DFT results

Ru3RhSi4 (space group Im-3m)
functional: r2SCAN meta-GGA
density: 8.60 g/cm³
energy above competing phases: 115 meV/atom
cohesive energy: 5.97 eV/atom
states at Fermi level: 0.42 per eV per atom

ordered ZnSe₀.₇₅S₀.₂₅ (space group #215)
functional: HSE06 hybrid DFT
volume: 22.3 Å³ per atom

YNi2Zn3 (space group P6/mmm), (30-31) surface
functional: RPBE
adsorption energy of whole N2 in RPBE: -0.51 eV

FeO (space group C2/m)
functional: r2SCAN meta-GGA
density: 5.37 g/cm³
energy above competing phases: 183 meV/atom
cohesive energy: 5.00 eV/atom
lab value: FeO (B1, Fm-3m): cohesive energy = 4.85 eV per atom; FeO (cubic, Fm-3m): density = 5700 kg/m³ (298 K)

Ca₅Mg₄V₆O₂₄ (space group #98)
functional: HSE06 hybrid DFT
static dielectric constant: 10.5

Mg16TcAs7N24 (space group Pm)
functional: r²SCANh
volume: 12.1 Å³ per atom

Cs₂Hf₄Sb₄ON (space group #123)
functional: r2SCAN meta-GGA
surface energy of the lowest termination of the easiest face: 0.13 J/m²
work function of the lowest termination of the easiest face: 1.75 eV

(110)-oriented TaNb₂Ni₉ surface (space group #139), ISPIN = 1
functional: r2SCAN meta-GGA
surface energy: 2.83 J/m²

thorium orthogermanate (space group #141)
functional: HSE06 hybrid DFT
calculated least direct gap: 5.99 eV
calculated band gap with spin-orbit coupling: 5.73 eV

Pd5Au4Sn (space group Cmmm)
functional: r2SCAN meta-GGA
formation energy: -0.25 eV per atom

CaPtIn₂ (space group #63)
functional: r2SCAN meta-GGA
net magnetic moment: 0.00 μB per atom

Nd₂MgNiO₆ (space group #14)
functional: r²SCAN+U
volume: 11.2 Å³ per atom

Zn4PSeSCl (space group I-4)
functional: HSE06 hybrid DFT
volume: 22.0 Å³ per atom

LiSi2N3 (space group Cmc21)
functional: r2SCAN meta-GGA
mean electron effective mass: 0.77 electron masses

(103)-oriented ordered RhIn₀.₅Ga₀.₅ surface (space group #123)
functional: r2SCAN meta-GGA
surface energy: 1.42 J/m²

Ba₃Si₂O₇ (space group #14)
functional: r2SCAN meta-GGA
electronic permittivity: 2.89
lowest optical vibration at Γ: 54 cm⁻¹
highest vibration at Γ, with the longitudinal shift: 1007 cm⁻¹

(001)-oriented CoAsP surface (space group #61), ISPIN = 1
functional: r2SCAN meta-GGA
surface energy: 1.12 J/m²

Mn4Pt5 (space group I4/mmm)
functional: DFT-LDA
formation energy: -0.20 eV per atom

Ru2GeSi (space group Fm-3m)
functional: r2SCAN meta-GGA
density: 9.67 g/cm³
energy above competing phases: 59 meV/atom
cohesive energy: 5.69 eV/atom
states at Fermi level: 0.15 per eV per atom

Mg₁₆Co₃O₁₉ (space group #148)
functional: HSE06 hybrid DFT
net magnetic moment: 0.00 μB per atom

Ba3MgSi2O8 (space group P-3m1), (0001) surface
functional: r2SCAN meta-GGA
remark: may be polar
surface energy: 1.89 J/m²

Mg₂₆SnSe₂₇ (space group #216)
functional: HSEsol
net magnetic moment: 0.00 μB per atom

Ca3Lu2Ge5 (space group Cmcm)
functional: r2SCAN meta-GGA
density: 6.03 g/cm³
energy above competing phases: 26 meV/atom
cohesive energy: 4.21 eV/atom
states at Fermi level: 0.35 per eV per atom

SrNd₂Ga₂O₇ (space group #136)
functional: r2SCAN meta-GGA
formation energy: -2.95 eV per atom